With PBEsol, from the optical spectrum, we obtain for Al4 Mg1 Pt2 [R3̄m] (wavelength: 800, thickness: 10) a plasma frequency of the Drude term of 6.77 eV. Calculations on Ba3CaMg5Bi6 [P31m] with r2SCANh yield a computed minimum direct energy gap of 1.48 eV, a ρ_calc of 5.73 g/cm^3 and an E_hull (compound itself excluded from the hull) of 21 meV/atom.